Simulation summary

At the AM05 level, orthorhombic BeZn2SeTe2 [No. 44] shows a calculated band-gap energy of 1.68 eV.
According to hybrid DFT (HSE06), Pt7Cu [Fm-3m] has a ΔHf of -0.12 eV atom⁻¹.
According to MACE-MPA-0 (machine-learned potential), orthorhombic ordered GeS0.5Se0.5Te [No. 44] (remark: doubtful: it relaxed to a cell whose proportions differ from the given one's by over 8%) has a ΔHf of 0.02 eV atom⁻¹.
At the DFT (PBEsol) level, rhombohedral ordered Sc0.5Ga0.5N [No. 166] (P = 7.5 GPa) shows a mean atomic volume of 9.9 Å^3/atom.
According to MVS, cubic Li3Ga [No. 225] ((110)-plane biaxial strain: -3.6%) has a density of states N(E) averaged over approximately EF ± 0.2 eV of 0.353 states/eV per atom and a mean Fermi speed of 8.925 10⁵ m/s.
According to PBEsol+D3, orthorhombic CsRbLi4BiSb [No. 25] (P = 8 GPa) has a mean atomic volume of 22.5 Å^3/atom.
At the DFT (r2SCAN) level, rhombohedral Ba2AuAs [No. 160] shows an effective mass of electrons of 0.42 mₑ.
At the MS-PBEl level, tetragonal Ag2Cu2TiTe4 [No. 121] shows an effective mass of electrons of 1.04 mₑ.
At the DFT (r2SCAN) level, Cd4Mg3Se2Te5 [R3m] shows a ρ of 4.802 g/cm3, an average nearest-neighbor distance ⟨dNN⟩ of 2.730 Å, a unit-cell parameter a of 4.518 Å, a lattice parameter c of 77.37 Å and a Cd-site bond length averaged over the 4 nearest neighbours of 2.787 Å.
According to DFT (r2SCAN), monoclinic NbW4Mo [No. 12] (-3% strain applied along the [010] axis) has a longest Nb bond length in the first coordination shell of 2.803 Å and a strain averaged over the two transverse directions of 1.022 %.
At the DFT (PBEsol) level, monoclinic In4AlAsN2Sb2 [No. 8] shows a density of states N(E) averaged over approximately EF ± 0.4 eV of 0.159 states/eV per atom.
According to PET-MAD-S 1.6 (machine-learned potential), rhombohedral Cd7Se5Te2 [No. 166] has a single-crystal elastic constant C44 of 30.81 GPa, a ν (Hill average) of 0.294, a vL (polycrystal) of 3.726 km s⁻¹, a transverse sound velocity vt of the polycrystalline aggregate of 2.014 km s⁻¹ and a θD from elastic constants of 230.8 K.
According to HSE06+D3(BJ), InGa7Se6S2 [P3m1] has a mean atomic volume of 23.4 Å^3/atom.
According to rev-vdW-DF2, rhombohedral ordered CdS0.25Se0.75 [No. 166] has a mean atomic volume of 22.8 Å^3/atom.
At the DFT (r2SCAN) level, TiIrZnAl [F-43m] (-3% uniaxial strain along [111]) shows a mean atomic volume of 14.1 Å^3/atom.
At the rVV10 level, triclinic ordered AuSeBr0.75Cl0.25 [No. 1] shows a GH of 9.51 GPa, a Young's modulus (Voigt–Reuss–Hill average) of 25.18 GPa, a frequency of the highest optical mode at Γ in the computed cell of 289.5 cm-1, an energy of mixing ΔE_mix (reference states: AuSeCl and AuSeBr, both in space group P-1) of 0.551 meV/atom, a ν (Hill average) of 0.323 and a vL (polycrystal) of 2.314 km s⁻¹.
According to SCAN, cubic perovskite BaNbO3 (P = 5 GPa) has a density of states N(E) averaged over approximately EF ± 0.2 eV of 0.242 states/eV per atom.
According to TM, orthorhombic ordered TaW0.5Mo0.5C2 [No. 25] (at the lattice parameters of Ta2WMoN4) has a calculated band-gap energy of 0.00 eV.
According to r2SCAN+SOC, tetragonal BaAgAl [No. 129] has a ΔHf of -0.21 eV atom⁻¹.
According to DFT (PBEsol), orthorhombic BaVN3 [No. 63] (P = 4 GPa) (remark: without LO-TO splitting) has a top zone-centre optical mode of 1227 cm-1.
At the DFT (LDA) level, Zr2GaN [R3m] shows a density of states N(E) averaged over approximately EF ± 0.2 eV of 0.405 states/eV per atom and a mean Fermi speed of 4.296 10⁵ m/s.
At the HISS level, tetragonal MgCu2GeTe4 [No. 121] shows an effective mass of electrons of 0.31 mₑ.
At the MACE-MPA-0+D3(BJ) (machine-learned potential) level, monoclinic Ag2ZnTiS3Te [No. 8] (remark: without LO-TO splitting) shows a top zone-centre optical mode of 378 cm-1.
At the DFT (PBEsol) level, tetragonal FeGa2Te4 [No. 111] (-1.2% strain applied along the [001] axis) (remark: not the ground state; without LO-TO splitting) shows a top zone-centre optical mode of 231 cm-1.